RPA@PBEsol//r2SCAN+rVV10 run on aniline adsorbed on α-quartz SiO2(0001) with 9.7 geminal silanols per nm², intact molecule, surface coverage 0.70 nm^-2 (remark: the same calculation in CCSD(T)-corrected RPA+rSE missed its lab check) finished: energy of adsorption, negative when adsorption is favorable = -0.51 eV